wurtzite GaN alloyed with Mg and Ti at 16.7% and 16.7% of the cation sites, respectively, (0001) film at 0% biaxial strain, one quasi-random Ga32Mg8Ti8N48 cell, single domain
functional: r²SCAN+rVV10
remark: not checked against measurements
piezoelectric stress coefficient e33: 1.15 C/m2
piezoelectric stress coefficient e31: -0.44 C/m2
piezoelectric stress coefficient e15: -0.24 C/m2
effective thin-film piezoelectric coefficient e31,f: -0.88 C/m2

a-Ga-Zn-O (cation ratio Ga:Zn = 1:5), O atom (bonded to 2 Ga and 2 Zn at 1.93 to 2.12 Å), defect-free, quenched sample 2
functional: r²SCAN with semicore states
remark: such values missed their lab check; a learned potential made the glass
¹⁷O quadrupole coupling constant (C_Q): 2.46 MHz

otherwise Cl-passivated Si(001)-(2 × 1) surface, reaction SiH3CH3(g) → SiH3* + CH3* (dissociative adsorption) at the two atoms of one dimer (bare Si and bare Si), 2.36 nm² cell
functional: rev-vdW-DF2//r²SCAN+rVV10
remark: not checked against measurements
binding energy of the reactant to the surface (negative if bound): -0.73 eV
E_rxn of the product vs. separated reactants: -2.37 eV

bond scission of adsorbed CH3N that gives CH3* and N* on ruthenium (10-11)
functional: optB88-vdW//rev-vdW-DF2
remark: the same calculation in rev-vdW-DF2 missed its lab check
energy barrier for the surface reaction from the adsorbed initial state: 1.70 eV